Calculated properties

Y3IrPd2In3 (space group P-62m) by r²SCAN → g(EF) 0.72 per eV per atom
Y8Ge3AsS4 (space group R-3m) by r²SCAN → g(EF) 0.16 per eV per atom
Sn4ZnMg3Ba2 (space group P-4m2) by r²SCAN → g(EF) 0.21 per eV per atom
Zr3C2O (space group C2/m) by r²SCAN → g(EF) 0.26 per eV per atom